Calculated properties

| Compound | Case | Theory | Remark | C_Q(¹⁷O) [MHz] |
|---|---|---|---|---|
| low-density a-InGaZnO$_{4}$ (ρ = 4.75 g/cm³) | O atom (bonded to 1 In, 1 Ga and 1 Zn at 1.83 to 2.09 Å) (the higher in coupling of 2 such), melt-quench model no. 7, without defects | HSE06 on r2SCAN geometries | such values missed their lab check; a learned potential made the glass | 5.34 |